First-principles data

When Ag at the Σ19 (331)[1-10] symmetric tilt grain boundary in fcc Cu (substitutional solute on the Cu site, 0.9 atoms nm⁻²) is calculated with r2SCAN meta-GGA, the nearest-neighbor Ag-Cu distance (shortest) is 2.46 Å, the Q_Bader of solute Ag is -0.10 e and the GB expansion along the plane normal, referenced to the clean GB is 0.05 Å.